Simulation summary

Q: What does ωB97M-V without VV10//ωB97X-D3(BJ) give for gaseous ZrCl4(CO) (name: carbonyltetrachlorozirconium)?
A: The μ_tot is 2.33 D.

Q: What does r2SCAN+rVV10 give for the reaction Sn(hfac)2* + 2 F* → Sn vacancy + SnF2(hfac)2(g) at a top Sn atom (originally bonded to 6 F) on SnF4 (001) surface (1.65 nm² supercell) (remark: not checked against measurements)?
A: The energy to desorb the etch product is 3.46 eV.

Task: estimate the harmonic transition-state theory on optB88-vdW//rev-vdW-DF2 result for Mo((CH3)3CNH2)(NH)* → Mo(NH)* + (CH3)3CNH2* on the Mo/N-terminated β-Mo2N(001) surface (remark: the same calculation in rev-vdW-DF2 missed its lab check on barriers; the program warned about an electronic state; no saddle, and the path may rise further).
Answer: lg(k_rev/s⁻¹) at 300 °C, site-normalised, unit coverages 10.0

Q: What does r2SCAN+rVV10 give for the reaction AlMe3 → AlMe2* + Me* (AlMe3 = trimethylaluminium) at a full inhibitor layer of bis(dimethylamino)dimethylsilane (bound by SiMe2(NMe2)2 → SiC6H17N2* + ½ H2; 1.9 per nm²), less one molecule per cell, on clean ruthenium (0001) surface (surface cell area 1.57 nm²) (remark: not checked against measurements)?
A: The ΔE, separated reactants → adsorbed products is -2.43 eV.

Q: What does transition-state theory on r2SCAN+rVV10 give for the reaction Hf(NMe2)4 → Hf(NMe2)3* + NMe2* (Hf(NMe2)4 = tetrakis(dimethylamido)hafnium) at a full inhibitor layer of aniline (bound by aniline → aniline*; 1.8 per nm²) on clean platinum (111) surface (A = 1.67 nm², P = 10 Pa) (remark: not checked against measurements; an unconfirmed saddle; other bonds change too; the inhibitors move aside, over an unknown barrier; the product can fall back, so it assumes a further step that takes 1 s; with estimated vibrations)?
A: The log₁₀ of the net reaction rate per surface site (s⁻¹) at 150 °C, side reactions ignored is -10.9, the log₁₀ of the net reaction rate per surface site (s⁻¹) at 250 °C, side reactions ignored is -12.1 and the log₁₀ of the net reaction rate per surface site (s⁻¹) at 350 °C, side reactions ignored is -13.1.

Q: What does rev-vdW-DF2 give for Co(CH2CHCH2) adsorbed on Si-terminated CoSi2(111) precovered with 16.1 Si per nm² (1.12 nm² cell) (remark: this method missed its lab check on clean surfaces)?
A: The formation energy, ΔE_form, using solid Co, CH4 gas and H2 gas as references is 2.15 eV and the coverage-induced change in adsorption energy from the clean surface (positive if weaker) is 0.49 eV.

Task: estimate the HSE06 on r2SCAN+rVV10 geometries result for monoclinic (P21/c) HfO2 with Nd on 12.5% of the cation sites and compensating vacancies on 3.12% of the O sites (stress-free, one quasi-random Hf28Nd4O62 cell) (remark: not checked against measurements; 4f levels left out).
Answer: calculated Eg (counting any defect levels) 5.31 eV

Q: What does CCSD(T)//ωB97X-D3(BJ) give for the gas-phase reaction Si(CH3)3(OCH3) + SiH(OSiH3)3 → SiH(CH3)3 + Si(OCH3)(OSiH3)3 (second reactant: a molecular model of a hydride; surface modeled: silica) (remark: not checked against measurements)?
A: The ΔH of reaction at 298 K is -15.9 kJ mol⁻¹.

Task: estimate the PBEsol on rescaled r2SCAN geometries result for a self-supporting film (orientation (110), thickness 0.67 nm) of rhodium (Rh) (#225) (5 layers of atoms, upper face decorated with ordered oxygen adatoms at an areal density of 9.8 nm⁻²) (remark: this method missed its lab check on elements' work functions).
Answer: work function Φ averaged over both faces 4.83 eV

Task: estimate the ωB97X-D3(BJ) result for gaseous Ni(O2CH)⁻ (triplet, anion of: (formato)nickel) (remark: a ground state's spin is unsure).
Answer: ZPE correction 0.625 eV, lowest normal-mode frequency (harmonic) 138 cm⁻¹ and maximum harmonic vibrational wavenumber 2892 cm⁻¹

Q: What does RPBE//rev-vdW-DF2 give for BO adsorbed on the Al/Sc-terminated Al3Sc(111) surface (remark: the same calculation in rev-vdW-DF2 missed its lab check)?
A: The ΔE_form with BH3, H2O and H2 gases as the energy reference is -1.17 eV.

Q: What does r2SCAN-D4/SMD//B3LYP-D4 give for the breaking of the silicon-silicon bond in Si(SiH3)(OH)2-SiH3 (a molecular model of silicon) by the OH⁻ ion in water (explicit solvation by 3 further H2O, 1 mol dm⁻³ etchant, by an associative mechanism) (remark: this method missed its lab check; the change with temperature is unreliable)?
A: The log10(k_Eyring/s⁻¹) per bond at 80 °C with 1 mol/L etchant is 5.2.

Task: estimate the PBE0-D3(BJ)//ωB97X-D3(BJ) result for gaseous C2F (name: fluoroethynyl radical) (remark: this method's mean absolute error is over its lab check's limit).
Answer: adiabatic electron affinity Eea 3.05 eV

Q: What does GGA-PBEsol give for tantalum nitride (TaN) (#187) (WC structure, strained along the (11-20) normal, in-plane lattice vectors fixed)?
A: The true stress at 18% tensile strain is 66.3 GPa, the true stress at 21% tensile strain is 69.6 GPa, the true stress at 24% tensile strain is 71.3 GPa, the true stress at 27% tensile strain is 71.8 GPa, the true stress at 30% tensile strain is 71.3 GPa and the true stress at 33% tensile strain is 69.7 GPa.

Q: What does r2SCAN+rVV10 give for (Li, Hf)-codoped w-AlN with Li on 2.08% and Hf on 4.17% of cation sites (zero stress, one Al45Hf2LiN48 special quasirandom structure (SQS))?
A: The CN_eff(Al) is 4.0, the mean interatomic distance from Al to its bonded neighbors is 1.891 Å, the CN_eff(Hf) is 4.0, the mean interatomic distance from Hf to its bonded neighbors is 2.028 Å, the CN_eff(Li) is 4.0 and the mean interatomic distance from Li to its bonded neighbors is 2.031 Å.

Q: What does ωB97M-V//ωB97X-D3(BJ) give for the gas-phase oxidative addition Ir(acac)(CO)2 + N2H4 → Ir(acac)(NH2)2(CO)2 (acac: acetylacetonate) (remark: this method missed its lab check on transition metals' reaction enthalpies)?
A: The ΔH of reaction at 298 K is -32.0 kJ mol⁻¹, the reaction Gibbs energy ΔrG at 100 °C and 1 bar is 25.8 kJ mol⁻¹, the reaction Gibbs energy ΔrG at 200 °C and 1 bar is 41.2 kJ mol⁻¹, the reaction Gibbs energy ΔrG at 300 °C and 1 bar is 56.3 kJ mol⁻¹ and the reaction Gibbs energy ΔrG at 400 °C and 1 bar is 71.0 kJ mol⁻¹.